Simulation summary

formula; symmetry; functional; remark; result
CdInPS; R3m; r2SCAN+rVV10; -; formation enthalpy -0.56 eV/atom
PbTiTeO6; P312; DD-r2SCANH with spin-orbit coupling; -; Eg^dir − Eg (DD-r2SCANH) 0.00 eV
Zr3Sb4O12; Ccc2; HSE06; -; computed bandgap energy 3.86 eV
BaGaF5; P212121; HSE06; -; computed minimum direct energy gap 8.61 eV
ordered V5Ge1.5Si1.5; Fmm2; r2SCAN; -; net spin moment 0.00 μB per atom
CaHf2Ir3; P-3m1; r2SCAN; -; "calculated density 14.97 g cm⁻³; energy relative to competing phases 93 meV atom⁻¹; cohesive energy per atom 6.81 eV/atom; DOS at the Fermi level 0.62 per eV per atom"
(102) ErZnAsO surface; P4/nmm; r2SCAN+rVV10; 4f levels left out; ionisation energy 3.91 eV
V3Ni4As4; Pm; r2SCAN; -; net spin moment 0.14 μB per atom
Mg7Al16SnGe8N32; I-42m; DD-r2SCANH with spin-orbit coupling; -; computed bandgap energy 1.53 eV
(11-22) Zr2Fe3Si surface; P63/mmc; r2SCAN; -; vacuum work function 3.81 eV
C49 TiSi2; Cmcm; RPBE; -; "RPBE adsorption energy of H -0.14 eV; OH adsorption energy (RPBE) -0.754 eV; RPBE-calculated ΔE_ads(H) − ΔE_ads(OH) 0.62 eV"
Mo2Cr; Cmcm; r2SCAN; -; "elongation of the equilibrium morphology 1.01; particle flatness (Wulff model) 1.02; mean specific surface energy of the Wulff polyhedron 2.92 J/m²; ΔEf (5 nm particle) 0.472 eV/atom; equilibrium morphology sphericity 0.96"
CaLa8Sc7O24; P-1; HSE06; the magnetic order is undecided; net spin moment 0.03 μB per atom
(102) CrIr2Zn surface; P4/mmm; r2SCAN; -; vacuum work function 4.86 eV
KIn5S8; C2/m; r2SCAN; -; net spin moment 0.00 μB per atom
In8BiAs7; F-43m; r2SCAN+rVV10; metallic, and in good metals electrons carry most of the heat; "Debye-averaged speed of sound 2.33 km s⁻¹; maximum speed of sound in any direction 4.18 km s⁻¹; speed of the slowest acoustic mode in its slowest direction 1.69 km s⁻¹; polycrystalline specific acoustic impedance ρv_L 23.1 MRayl; Cahill–Watson–Pohl κL,min at room temperature 0.46 W/mK"